Simulation summary

Within r2SCAN+rVV10, amorphous 48SiO2-52PbO (mol%) (remark: a learned potential made the glass) is found to have an average Born dynamical charge of oxygen of -2.08 e, an average Born dynamical charge of lead of 2.85 e and an average Born dynamical charge of silicon of 3.31 e.